First-principles data

DFT-r2SCAN predicts that ordered Rb2Al2.5In0.5 [#44] (ε_biax = +2% in the (001) plane) has a cell volume per atom of 34 Å3/atom.

MGGAC predicts that 1T-TiSe2 [P-3m1] (+1.5% uniaxial strain along [11-20], other dimensions held) has a DOS within ~0.2 eV of EF of 0.121 states/eV per atom.

MGGAC predicts that Hg2ZnTe3 [#164] (remark: doubtful) has a DOS within ~0.2 eV of EF of 0.480 states/eV per atom.

N12 gives KTlI2 [#166] a calculated min. direct gap of 3.016 eV.

DFT-r2SCAN gives Li3SbS4 [#139] (external pressure of 6 GPa) a lattice parameter along the a axis of 5.078 Å, a c lattice constant of 9.916 Å, a density of 3.517 g/cm³, an avg. NN distance rNN of 2.453 Å, a shortest bond length from Li to its first coordination sphere of 2.479 Å and a d_max from Li to its first coordination shell of 2.567 Å.

DFT-r2SCAN predicts that a 2D form of ordered PbS0.5Se0.5 has a calculated energy gap of 1.9 eV.

r²SCAN-L gives orthorhombic perovskite KNbO3 (remark: doubtful) a hole conductivity effective mass (directional harmonic mean) of 1.716 m_0.

MACE-MPA-0 (machine-learned potential) predicts that AgInAl2O4 [P-6m2] has an incompressibility of 145 GPa.

PET-MAD-S 1.6 (machine-learned potential) gives Y3RuTl3Ge2 [P-62m] a cell volume per atom of 23 Å3/atom.

DFT-HSE06 gives NiSeO3 [Pnma] (remark: not the ground state) a lattice parameter along the a axis of 5.902 Å, a lattice constant b of 7.543 Å, a c lattice constant of 4.950 Å, a density of 5.596 g/cm³, an avg. NN distance rNN of 1.787 Å and a shortest bond length from O to its first coordination sphere of 1.712 Å.

DFT-PBEsol gives CsCl-type PdAl (ε_biax = +0.8% in the (001) plane) a calculated energy gap of 0.0 eV.

AK13 predicts that r-BN [#160] (sheared by +3% between the [1-100] and [11-20] axes) has an effective mass of electrons of 0.63 m_0.

DFT-PBEsol gives TaWCo3Al3 [Pmm2] a cell volume per atom of 13 Å3/atom.

DFT (LDA) predicts that TaNb2Co8Al [#160] (remark: doubtful: it includes the strain energy of another functional's geometry) has a heat of formation of -0.3 eV per atom.

DFT-HSE06 predicts that Ca2MgAg4Zn3 [#115] has a DOS within ~0.2 eV of EF of 0.348 states/eV per atom.

MACE-MPA-0 (machine-learned potential) predicts that PbTiAs2O8 [#147] has an isotropic shear modulus μ (Hill approximation) of 15.02 GPa, a Young's modulus E in the Hill approximation of 40.48 GPa, a c11 of 62.82 GPa, a c12 of 26.96 GPa, a c13 of 37.67 GPa and a c33 of 72.52 GPa.